Crystal	Symmetry	Case	Functional	Remark	Result
Ti5NbN6	P-3m1	+2.25% uniaxial strain along [1-100], other dimensions held	r²SCAN	-	mean density of states in a window of roughly ±0.4 eV centred on EF 0.444 states/eV per atom; E_strained − E_unstrained 7.470 meV atom⁻¹; uniaxial stress σ (positive in tension) 11.03 GPa
AuNi4Co2Fe	Pmm2	-	PBEsol	-	net magnetic moment μ 1.0 Bohr magnetons per atom
α-Zr	P63/mmc	-3% biaxial strain in the (10-10) plane	r²SCAN	doubtful	⟨vF⟩ 3.295 10⁵ m/s
AlGa3P2Sb2	Pmm2	-	PET-OMAD-S (machine-learned potential)	without LO-TO splitting	maximum zone-center phonon frequency (no LO-TO splitting) 389 1/cm
PbSi5C5Sn	Cm	-	PBEsol	-	theoretical density 5.010 g/cm3; mean distance to the closest neighbouring atom 1.956 Å; lattice parameter a 12.03 Å; cell parameter along the b axis 3.171 Å; unit-cell parameter c 9.149 Å; angle between the a and c axes of the conventional cell 90.98 °
InGa5P5As	P3m1	+1% uniaxial strain along [0001]	revPBE	-	calculated VBM–CBM gap 0.6 eV
VNbS3Te	P3m1	-	LDA (VWN)	-	mean density of states in a window of roughly ±0.2 eV centred on EF 0.728 states/eV per atom; spin polarization near the Fermi level -0.24 %; maximum atom-resolved spin moment 0.519 μB
Ca2MgPbGe2	P-4m2	P-4m2 order with 33% unlike pairs	r2SCAN+SOC	-	mean density of states in a window of roughly ±0.4 eV centred on EF 0.247 states/eV per atom